r2SCAN+rVV10 gives a self-trapped hole in SF6 (C2/m) a stabilisation energy of the self-trapped state of 1.01 eV, a trap level above the valence band edge of 3.20 eV, a strain energy of the distorted lattice of 2.19 eV and a hopping energy barrier E_hop of 0.14 eV.